Simulation summary

We ran HSEsol on MgTa2N4 [P4122] and found that its net spin moment is 0.00 Bohr magnetons per atom.
When EuCu₁₁SiO₁₆P₃ [Cm] is calculated with r2SCAN (remark: the magnetic order is undecided), the net spin moment is 0.22 Bohr magnetons per atom.
When Hg₃AuPd₄ [P4/mmm] is calculated with r2SCAN, the net spin moment is 0.00 Bohr magnetons per atom.
When MgWO4 [C2] is calculated with PBEsol, the net spin moment is 0.00 Bohr magnetons per atom.
We ran r2SCAN+rVV10 on MoSi₇Se₈S₈ [P1] (remark: the magnetic order is undecided) and found that its net spin moment is 0.08 Bohr magnetons per atom.
We ran r2SCAN on BeNiCoSi [P4mm] and found that its net spin moment is 0.17 Bohr magnetons per atom.
We ran rev-vdW-DF2 on GeAs₂Te₄ [R3m] and found that its net spin moment is 0.00 Bohr magnetons per atom.
When Hf₂CsB₆ [Pbcm] is calculated with r2SCAN, the net spin moment is 0.00 Bohr magnetons per atom.
When FeNi₃₁O₃₂ [Pm3̄m] is calculated with r2SCAN+U, the net spin moment is 0.03 Bohr magnetons per atom.
We ran HSE06 on TaMoO4 [P2/c] and found that its net spin moment is 0.00 Bohr magnetons per atom.
When Mg₃Ba₂F₁₀ [C2/m] is calculated with r2SCAN, the net spin moment is 0.00 Bohr magnetons per atom.
When PaLi₂I₆ [P3̄1c] is calculated with r2SCAN+rVV10 (remark: the magnetic order is undecided), the net spin moment is 0.00 Bohr magnetons per atom.
We ran r2SCAN+rVV10 on tetragonal CsAuI3 perovskite [I4/mmm] and found that its net spin moment is 0.00 Bohr magnetons per atom.
We ran r2SCAN on Ba5Sc2Nb14O23F2 [I4/mmm] and found that its net spin moment is 0.00 Bohr magnetons per atom.
We ran r2SCAN on AuCuTi₂Si₂ [Immm] and found that its net spin moment is 0.00 Bohr magnetons per atom.
When Al₂Li₂SiAs₄ [Pnma] is calculated with r2SCAN, the net spin moment is 0.00 Bohr magnetons per atom.